Simulation summary

formula	symmetry	case	functional	result
orthorhombic MgNi2O4	Cmcm, No. 63	substitutional Ge on the Ni site, 1 in every 12 substituted	GGA-PBEsol	density of states within about 0.4 eV of the Fermi level 0.362 states/eV per atom; spin polarisation near the Fermi level 10.60 %; net spin moment of the cell 11.56 μB; largest spin moment on one atom 0.935 μB
tetragonal PtAl4Si	P4/mmm, No. 123	neutral Si monovacancy, supercell size: 24 atoms	HSE12s	density of states within about 0.4 eV of the Fermi level 0.257 states/eV per atom